Simulation summary

At the HISS level, hexagonal Sc$_5$Ge$_3$ in No. 193 (+2.4% [1$\bar{1}$00] uniaxial strain) shows a D(E) averaged from about 0.4 eV below to about 0.4 eV above E$_F$ of 0.401 states/eV per atom, an energy difference ΔE with respect to the unstrained lattice of 7.248 meV/atom and a uniaxial stress (tension positive) of 4.749 GPa.